Simulation summary

formula  space group  system  theory  remark  specific surface energy [J/m²]
triclinic AlLaBr6(01-1) surface  P-1  -  DFT-r2SCAN  perhaps lowered by a distortion  0.1
orthorhombic Cu4AcCa(011) surface  Immm  -  DFT-r2SCAN  -  0.9
Li2CdSnSe4  I-42m  (101) surface  r2SCAN+rVV10  -  0.6
Rh2InAl  P4/mmm  (103) surface  DFT-r2SCAN  -  1.7
hexagonal BaGe3(10-11) surface  P63/mmc  -  r2SCAN+rVV10  -  0.6
orthorhombic Ba2O(100) surface  Ibam  -  r2SCAN+rVV10  -  0.3
trigonal Pa2C(0001) surface  P-3m1  -  DFT-r2SCAN  -  0.9
calcium magnesium metasilicate diopside(13-1) surface  -  -  DFT-r2SCAN  -  1.2